Task: estimate the B3LYP-D4/C-PCM result for the first transition state for breaking the Si-C bond of Si(OH)3-CH3 (SiCOH low-k cluster model) with HF in aqueous solution (4 further explicit waters, etchant at 1 mol/L, associative path; at this point: Si-F forms and 2 H transfers).
Answer: internuclear distance of the scissile Si–C bond to the leaving group 1.868 angstrom, absolute value of the imaginary frequency 504 cm-1, r(Si–F, forming) 1.827 angstrom and angle between the forming bond and the leaving-group bond 89 °

Q: What does ωB97X-D3(BJ) give for the transition state of the gas-phase reaction Hf(CH3O)3Cp + SiH(OSiH3)3 → HfH(CH3O)3 + Si(OSiH3)3(cyclo[CHCHCHCHCH]) (singlet path; second reactant: a molecular model of a hydride; surface modeled: silica) (remark: another of the model's groups binds in the highest saddle, which may lie too low)?
A: The length of the developing silicon–carbon bond is 2.56 angstrom and the MBO(Si···C) for the bond being formed is 0.27.

Task: estimate the B3LYP-D4/C-PCM result for the second intermediate in the aqueous cleavage of the Si-C bond of SiF3-C6H5 (a cluster model of a low-k film, as made or after a plasma) by F⁻ (3 further explicit waters, etchant at 1 mol/L, associative path; at this point: adduct).
Answer: internuclear distance of the scissile Si–C bond to the leaving group 1.918 angstrom, Si–O distance to the incoming group 2.007 angstrom and angle θ between the newly formed bond and the bond to the leaving group (LG) 88 °

Task: estimate the ωB97X-D3(BJ) result for the reactant complex of the gas-phase ligand exchange In(CH3)3 + Si(CH3)3(N(CH3)2) → In(N(CH3)2)(CH3)2 + Si(CH3)4 (singlet).
Answer: Si–C distance (bond formed in the reaction) 3.86 angstrom and Mayer bond order (MBO) of the Si–C bond created during the reaction 0.02